First-principles data

Calculations on C (Fd-3m, No. 227) ((111)[11-2] shear with a fixed superimposed hydrostatic pressure of 4 GPa, other stresses relaxed to their hydrostatic values, stress and strain in excess of the hydrostatic preload) with r2SCAN yield a bond length d of the most stretched C–C pair at a shear strain of 0% of 1.536 Å, a bond length d of the most stretched C–C pair at a shear strain of 1.4% of 1.542 Å, a bond length d of the most stretched C–C pair at a shear strain of 3.5% of 1.550 Å, a bond length d of the most stretched C–C pair at a shear strain of 7% of 1.564 Å, a bond length d of the most stretched C–C pair at a shear strain of 10.5% of 1.578 Å and a bond length d of the most stretched C–C pair at a shear strain of 14% of 1.592 Å.
With HSE06, we obtain for an interstitial titanium atom in rhombohedral Sb2Te3 (remark: this charge state isn't settled) a nearest-neighbour Ti–Te distance, charge state +3 of 2.80 Å and a nearest-neighbour Ti–Te distance, charge state +2 of 2.89 Å.
With r2SCAN+rVV10, we obtain for N2H4/Rh(111), clean surface (molecular adsorbate, areal density 1.01 nm⁻²) a shortest N(adsorbate)-Rh(surface) bond length of 2.12 Å, a largest adsorption-induced change in N-N bond length of 0.033 Å and a largest change in nitrogen-hydrogen bond length on adsorption of 0.008 Å.
With HSE06 ΔSCF on r2SCAN+rVV10 geometries, we obtain for a Cl atom (in C3H7Cl2Si; bonded to Si; one of 2 alike) of reacted Si(nPr)Cl3 (split into C3H7Cl2Si (on O) and Cl (on Hf)) on amorphous HfO2 with 6.7 OH per nm² (coverage 0.84 per nm²) (remark: not checked against measurements; one small patch, and a learned potential made the glass; other products may be lower) a core-level Cl 2p3/2 binding-energy shift (relative to Cl bonded to Si in gaseous Si(nPr)Cl3) of -1.51 eV.